compound	system	functional	remark	out-of-plane polar cation-anion offset in cation plane 2 [Å]	out-of-plane polar cation-anion offset in cation plane 3 [Å]	out-of-plane polar cation-anion offset in cation plane 4 [Å]	out-of-plane polar cation-anion offset in cation plane 5 [Å]	out-of-plane polar cation-anion offset in cation plane 6 [Å]	out-of-plane polar cation-anion offset in cation plane 7 [Å]
a shorted capacitor of polar (Pca21) Hf0.5Zr0.5O2 (001) between Mo(110) electrodes	8 cation planes thick, ordered alloy, bcc Mo strained to fit the film, single domain, polarization counted from cubic fluorite, with Si in place of all the outermost cations at its top interface, polarized away from the top interface, planes counted from the interface that the polarization points away from	r2SCAN+rVV10	not checked against measurements	0.22	0.26	0.28	0.28	0.29	0.28